First-principles data

Compound	Space group	System	Method	Remark	Result
two-atom system of uncharged Al and Sc in free space	-	spin treatment: unrestricted, state: lowest found	scalar-relativistic LDA	unlike r2SCAN's	net number of unpaired spins (1.1 Å apart) 0.00; net number of unpaired spins (1.8 Å apart) 0.00; net number of unpaired spins (2 Å apart) 4
C	Fd-3m	Tc on C's site, in its lowest form at each charge	HSE	-	lowest principal value of the elastic dipole (positive if it expands the crystal) (charge 0) 36.1 eV; middle principal value of the elastic dipole (positive if it expands the crystal) (charge 0) 36.1 eV; highest principal value of the elastic dipole (positive if it expands the crystal) (charge 0) 42.2 eV
a free-standing (001) film of 6 cation layers cut from brookite (Pbca) TiO2	-	indexed on a 9.2 × 5.4 × 5.1 Å cell, with 7 H2O taken up on each face per 50 Å² cell	r2SCAN+rVV10	not checked against measurements	spacing between cation layers 1 and 2 (counted from the surface, mean of both faces) 2.554 Å; spacing between cation layers 2 and 3 (counted from the surface, mean of both faces) 2.565 Å; spacing between cation layers 3 and 4 (counted from the surface, mean of both faces) 2.557 Å
Mo at the coincidence interface of Rh(111) with Al-terminated α-Al2O3(0001)	-	one solute atom per 0.75 nm², matched at 3:1 surface cells, rotated by 30°, Al2O3 strained by -2.2% and -2.2%	r²SCAN	not checked against measurements; an idealized interface, with no sites tried inside the Al2O3; the cell's two interfaces act on each other across the thin layer; the host has moments that may be an artifact	segregation energy from a substitutional site in bulk Rh (negative if bound) (most stable site) -0.28 eV
free-standing 1T-SnSe$_{2}$ monolayer with Sb at the Sn site	-	-	HSE	such values missed their lab check	transition level above valence band (+1/0) 0.70 eV; transition level below conduction band (+1/0) 0.82 eV; transition level relative to the vacuum level (+1/0) -5.88 eV; transition level above valence band (0/-1) 1.23 eV; transition level below conduction band (0/-1) 0.29 eV; transition level relative to the vacuum level (0/-1) -5.35 eV
amorphous Al$_{2}$O$_{3}$ film surface with an areal OH density of 7.2/nm²	-	reaction O-H* + HfCl4 → O-HfCl3* + HCl at a full inhibitor layer of (dimethylamino)trimethylsilane (bound by SiMe3(NMe2) + H* → SiC3H9* + C2H7N; 2.7 per nm²), less one molecule per cell,, simulation cell cross-section 1.11 nm²	optB88-vdW//r2SCAN+rVV10	not checked against measurements; one patch of a glass that a learned potential made; the slab has a lower form	transition-state energy (relative to the separated reactants) -1.00 eV; activation barrier (from the adsorbed state) 0.89 eV; shift of the transition-state energy by the inhibitor (inhibited less uninhibited surface, each at its best site) 0.52 eV; reaction energy (from the separated reactants to the adsorbed products) -1.01 eV; reaction energy (from the separated reactants to the separated products) -1.02 eV
H atom adsorbed on Mo(110) at an O precoverage of 10.7 nm⁻²	-	cell cross-section 1.12 nm^2	rev-vdW-DF2	the layer rearranges into a lower form than its reference; the layer has a lower arrangement that the search missed	net Bader charge on the adsorbate -0.39 e; work function change on adsorption 0.07 eV; highest harmonic wavenumber of the adsorbate 1330 cm-1
gaseous CHF2CN	-	name: difluoroacetonitrile	binary-encounter-Bethe (BEB) theory on Hartree-Fock orbitals with an ωB97M-V threshold	not checked against measurements	total electron-impact ionization cross section at 200 eV 5.66 Å²; total electron-impact ionization cross section at 500 eV 3.65 Å²; total electron-impact ionization cross section at 1000 eV 2.31 Å²